Simulation summary

Q: What does r2SCAN+rVV10 give for a neutral nickel antisite on the copper site (next to 8 Al, 3 Cu and 3 Ni) in CoNi2Cu3Al6 in Cmmm (calculated in a cell of 24 atoms)?
A: The density of states within about 0.4 eV of the Fermi level is 0.299 states/eV per atom, the spin polarisation near the Fermi level is -9.10 %, the net spin moment of the cell is 1.919 μB and the largest spin moment on one atom is 1.020 μB.

Q: What does r2SCAN+rVV10 give for Ir substituting for Au in β-Ti3Au in Pm-3n (1 in 8)?
A: The density of states within about 0.4 eV of the Fermi level is 1.031 states/eV per atom.

Task: estimate the DFT-LDA result for nickel diantimonide in Pa-3.
Answer: density of states within about 0.4 eV of the Fermi level 0.392 states/eV per atom

Task: estimate the r2SCAN meta-GGA result for MnPd6Bi in P4/mmm.
Answer: density of states within about 0.4 eV of the Fermi level 0.592 states/eV per atom, spin polarisation near the Fermi level -1.79 % and largest spin moment on one atom 4.326 μB

Q: What does r2SCAN+rVV10+SOC give for cadmium on the indium site in In3Te4 in P-43m (substituted fraction x = 1/12)?
A: The density of states within about 0.4 eV of the Fermi level is 0.420 states/eV per atom.

Task: estimate the r2SCAN+D3(BJ)+SOC result for Cu substituting for Rh in Mg3Rh3In in R-3m (1 in 12).
Answer: density of states within about 0.4 eV of the Fermi level 0.275 states/eV per atom

Task: estimate the HSE06 hybrid DFT result for TiNi6Al in P4/mmm.
Answer: density of states within about 0.4 eV of the Fermi level 0.500 states/eV per atom

Q: What does HSE06 hybrid DFT give for Sc6TaO12 in R-3?
A: The density of states within about 0.4 eV of the Fermi level is 0.451 states/eV per atom.

Task: estimate the r2SCAN+rVV10 result for a neutral nickel vacancy defect in ScNi4Au in F-43m (calculated in a cell of 24 atoms).
Answer: density of states within about 0.4 eV of the Fermi level 0.869 states/eV per atom, spin polarisation near the Fermi level -42.43 %, net spin moment of the cell 4.991 μB and largest spin moment on one atom 0.473 μB

Q: What does r2SCAN meta-GGA give for tin on the copper site in Pt2CuAl in P4/mmm (substituted fraction x = 1/8)?
A: The density of states within about 0.4 eV of the Fermi level is 0.223 states/eV per atom.

Task: estimate the r2SCAN meta-GGA result for ordered Ta0.25Nb0.75B in Pm-3m.
Answer: density of states within about 0.4 eV of the Fermi level 0.203 states/eV per atom and energy of mixing from TaB and NbB in the Fm-3m structure -0.589 meV/atom

Task: estimate the DFT-LDA result for zirconium on the cobalt site in full-Heusler MnCo2Si (substituted fraction x = 1/16).
Answer: density of states within about 0.4 eV of the Fermi level 0.632 states/eV per atom, spin polarisation near the Fermi level 0.26 %, net spin moment of the cell 37.77 μB and largest spin moment on one atom 2.882 μB

Q: What does SOGGA give for Pb substituting for Al in Fe4CoAl2 in R-3m (1 in 8)?
A: The density of states within about 0.4 eV of the Fermi level is 0.881 states/eV per atom, the spin polarisation near the Fermi level is 0.42 %, the net spin moment of the cell is 32.71 μB and the largest spin moment on one atom is 2.201 μB.

Q: What does r2SCAN+rVV10 give for manganese on the chromium site in CuAl2-type dichromium boride (substituted fraction x = 1/16)?
A: The density of states within about 0.4 eV of the Fermi level is 0.751 states/eV per atom.

Q: What does TASK give for Mn3Fe3PtNi in P4mm?
A: The density of states within about 0.4 eV of the Fermi level is 0.611 states/eV per atom, the spin polarisation near the Fermi level is -57.91 % and the largest spin moment on one atom is 3.941 μB.

Q: What does WC give for niobium on the tantalum site in TaIrCo in P6_3/mmc (25% Nb doping)?
A: The density of states within about 0.4 eV of the Fermi level is 0.693 states/eV per atom.

Task: estimate the r2SCAN+SOC result for a neutral silicon antisite on the palladium site (5-fold site) in Sr2Pd3AlSi4 in P-4m2 (calculated in a cell of 30 atoms).
Answer: density of states within about 0.4 eV of the Fermi level 0.323 states/eV per atom

Q: What does optB88-vdW give for six-layer hexagonal barium ruthenate?
A: The density of states within about 0.4 eV of the Fermi level is 0.672 states/eV per atom.

Task: estimate the r2SCAN+rVV10 result for a neutral Y interstitial in La2Y2O in P4/mmm (30-atom cell).
Answer: density of states within about 0.4 eV of the Fermi level 0.904 states/eV per atom

Q: What does HSEsol give for YFePdSi2 in I-4m2?
A: The density of states within about 0.4 eV of the Fermi level is 0.270 states/eV per atom.

Task: estimate the OFR2 result for a neutral tantalum vacancy defect (9-fold site) in ditantalum silicide in Pnma (calculated in a cell of 24 atoms).
Answer: density of states within about 0.4 eV of the Fermi level 0.394 states/eV per atom

Task: estimate the GGA-PBEsol result for Ti2VSi3 in Amm2.
Answer: density of states within about 0.4 eV of the Fermi level 0.680 states/eV per atom

Task: estimate the optB88-vdW result for cadmium on the gold site in TiAu4Zn3 in P4/mmm (substituted fraction x = 1/16).
Answer: density of states within about 0.4 eV of the Fermi level 0.517 states/eV per atom

Q: What does GGA-PBEsol give for carbon on the sulfur site in titanium(II) sulfide in P-6m2 (substituted fraction x = 1/27)?
A: The density of states within about 0.4 eV of the Fermi level is 0.449 states/eV per atom.